Simulation summary

VPtNi (Imm2, #44); GGA-PBEsol; near-Fermi-level density of states (DOS, window half-width ≈ 0.2 eV) 0.830 states/eV per atom; avg. Fermi velocity v<sub>F</sub> 3.494 10⁵ m/s
Fe<sub>2</sub>IrNi (P4/mmm, #123); r²SCAN; near-Fermi-level density of states (DOS, window half-width ≈ 0.2 eV) 0.847 states/eV per atom; spin polarization near E<sub>F</sub> -73.80 %; largest on-site spin moment 3.374 μ_B
Cu<sub>2</sub>ZnSnSSe<sub>3</sub> (Cm, #8), +2% biaxial strain parallel to (001); GGA-PBEsol; volume 22.2 Å³ per atom
In<sub>4</sub>BPAs<sub>4</sub> (I4mm, #107); GFN1-xTB (tight binding); frequency of the lowest Γ-point optical mode (negative values denote imaginary frequencies) -556.5 cm^-1
Sr<sub>2</sub>SbNbO<sub>6</sub> (Pmm2, #25); optB86b-vdW; near-Fermi-level density of states (DOS, window half-width ≈ 0.2 eV) 0.289 states/eV per atom
BaPtSi (P2<sub>1</sub>3, #198); GGA-PBE (remark: doubtful: it includes the strain energy of another functional's geometry); formation energy -0.94 eV per atom
GdRu<sub>6</sub>GaGe<sub>5</sub> (P6mm, #183); PBE+U; total magnetic moment per atom 0.53 μB per atom
ScB<sub>7</sub>P<sub>8</sub> (Imm2, #44); vdW-DF-C09; near-Fermi-level density of states (DOS, window half-width ≈ 0.4 eV) 0.219 states/eV per atom
rutile SnO<sub>2</sub> (P4<sub>2</sub>/mnm, #136), +1.5% biaxial strain parallel to (110); GGA-PBEsol; conduction-band effective mass 0.16 m0 [experiment: unstrained SnO2 (rutile, P42/mnm): electron mass = 0.24 m_e]
β-V<sub>2</sub>N; GGA-PBEsol; formation energy -1.15 eV per atom [experiment: formation enthalpy = -264.5 kJ/mol (298 K)]
TaWCo<sub>6</sub> (Fm-3m, #225); revTPSS; volume 11.3 Å³ per atom
SrH<sub>2</sub> (Pnma, #62), using the BaH<sub>2</sub> cell parameters; HSE06@PBE; calculated band gap 4.11 eV